Simulation summary

Compound & Space group & Functional & Result \\
\hline
tetragonal HgFe$_2$BaAs$_2$ & P4mm, no. 99 & DFT (r2SCAN) & ρ$_{calc}$ 7.43 g cm⁻³; energy relative to competing phases 49 meV/atom; energy of cohesion 3.45 eV/atom; DOS at the Fermi level 0.16 per eV per atom \\
cubic CoAgRb$_2$Cl$_6$ & Fm-3m, no. 225 & r²SCAN+rVV10 & ρ$_{calc}$ 3.87 g cm⁻³; energy of cohesion 3.24 eV/atom \\
cubic Pt$_3$Th$_3$Sb$_4$ & I-43d, no. 220 & DFT (r2SCAN) & ρ$_{calc}$ 11.99 g cm⁻³; energy relative to competing phases -219 meV/atom; energy of cohesion 5.78 eV/atom \\
trigonal Cs$_3$As$_5$O$_9$ & P31m, no. 157 & DFT (r2SCAN) & ρ$_{calc}$ 3.95 g cm⁻³; energy relative to competing phases -24 meV/atom; energy of cohesion 4.01 eV/atom \\